Zr₂AlN [R3̄m, rhombohedral] | HISS | density of states within about 0.4 eV of the Fermi level: 0.315 states/eV per atom
MnPt₉Sn₂ [P4/mmm, tetragonal], neutral platinum vacancy (site 1 of 4), supercell size: 24 atoms | r2SCAN+rVV10 | density of states within about 0.4 eV of the Fermi level: 0.630 states/eV per atom | spin polarisation near the Fermi level: 14.92 % | net spin moment of the cell: 9.81 μB | largest spin moment on one atom: 4.229 μB
Ti₄Nb₂CN₅ [C2/m, monoclinic], substitutional oxygen impurity at the nitrogen site (site 3 of 3), 1 of 15 replaced | GGA-PBEsol | density of states within about 0.4 eV of the Fermi level: 0.400 states/eV per atom
TiNb₂Ga₂ [P4/mbm, tetragonal], substitutional tantalum impurity at the titanium site, 1 of 6 replaced | r2SCAN+SOC | density of states within about 0.4 eV of the Fermi level: 0.666 states/eV per atom